First-principles data

At the LDA level, a 180°-twisted HfSe₂ bilayer shifted halfway from AbC AcB to AbC BaC stacking (notation starts at the bottom, capitals mark anions, charge added by symmetric dual gating, carriers thermalized at 300 K, structure kept fixed) (remark: not checked against measurements) shows an electronic free energy relative to AbC AcB stacking with 3×10¹³ holes per cm² of 12.09 meV per unit cell, an electronic free energy relative to AbC AcB stacking with 1×10¹³ holes per cm² of 12.29 meV per unit cell, an electronic free energy relative to AbC AcB stacking with 0.3×10¹³ holes per cm² of 12.28 meV per unit cell, an electronic free energy relative to AbC AcB stacking with no carriers of 12.29 meV per unit cell, an electronic free energy relative to AbC AcB stacking with 0.3×10¹³ electrons per cm² of 12.35 meV per unit cell and an electronic free energy relative to AbC AcB stacking with 1×10¹³ electrons per cm² of 12.39 meV per unit cell.